1. RaAs₂O₆(101̄1) surface in No. 162, 7.0-Å-thick slab: r2SCAN+rVV10 surface formation energy 0.54 J/m2
2. Ti₃Mo₂(0001) surface in No. 166, 4.6-Å-thick slab: GGA-PBEsol electron work function 3.75 eV